tetragonal ordered Hg0.25Zn0.75Te in No. 121, temperature: 300, bands: hse06, carriers: electrons, doping: 19
functional: derived from HSE06 and from r2SCAN's bands fitted to HSE06's (with spin-orbit coupling)
calculated band gap with spin-orbit coupling: 1.35 eV

Rb3Ga5Al4 in I-4m2
functional: r2SCAN with independent particles and r2SCAN's gap
electronic permittivity by independent particles: 22.02
spread of the onset of absorption between polarisations: 0.02 eV

tetragonal NiRhH2 (nickel rhodium hydride) in No. 141
functional: PBEsol
energy of formation: -0.06 eV per atom

tetragonal Zn4SbPI2 in No. 82
functional: r2SCAN
density: 4.89 g/cm³
energy above competing phases: 17 meV/atom
cohesive energy: 2.15 eV/atom

TlPbSe2 in I-42m
functional: r2SCAN
energy of formation: -0.43 eV per atom

rhombohedral Rb4HCl2 in No. 166
functional: r2SCAN
least plasma energy over polarisations: 0.01 eV
share of sunlight that a flat surface absorbs: 75 %
plasmonic quality −ε1/ε2 at 633 nm: 0.00
reflectance at 633 nm: 17 %
contrast of the reflectance between polarisations at 633 nm: 49 points

trigonal iron thiogallate in No. 164
functional: r2SCAN
hole mass in the heaviest direction: 13.22 mₑ
holes' distance to the next band at their edge: 0.04 eV
electrons' least distance to the next band, among the states near their edge: 0.00 eV
holes' least distance to the next band, among the states near their edge: 0.00 eV
distance from the electrons' edge to the other spin's: 0.00 eV
distance from the holes' edge to the other spin's: 0.00 eV

triclinic Ta2Ru3RhB4 (tantalum ruthenium rhodium boride) in No. 1
functional: PBE
lowest plasma frequency of any direction: 1.34 eV
highest plasma frequency of any direction: 2.18 eV
root-mean-square Fermi velocity: 1.26 10⁵ m/s
resistivity times mean free path: 21.5 10⁻¹⁶ Ω m²
resistivity times mean free path, along the best axis: 14.4 10⁻¹⁶ Ω m²
resistivity times mean free path, along the worst axis: 34.9 10⁻¹⁶ Ω m²